DFT results

1. SiF4 on hydroxylated monoclinic HfO2(-111) with 2.3 terminal and 2.3 bridging OH per nm², molecular adsorption, coverage 0.76 nm⁻²: RPBE-D3//r²SCAN+rVV10 (remark: not checked against measurements) adsorption energy (negative if bound) -1.26 eV
2. InMe3 adsorbed on α-cristobalite SiO2(101) with 4.9 single silanols per nm², molecular adsorption, coverage 0.61 nm⁻²: CCSD(T)-corrected RPA+rSE//r²SCAN+rVV10 (remark: not checked against measurements) adsorption energy (negative if bound) -0.76 eV